Within DFT-LDA, anatase-structured TiO2–SiO2 ordered as a (001) superlattice (1 cation planes alternating with 1, at zero stress, I-4m2 space group, undistorted anatase axes ordered a ≤ b) (remark: the same calculation in r2SCAN+rVV10 missed its lab check) is found to have a soft-mode share of the ionic permittivity along a of 0.43 and a soft-mode share of the ionic permittivity along b of 0.43.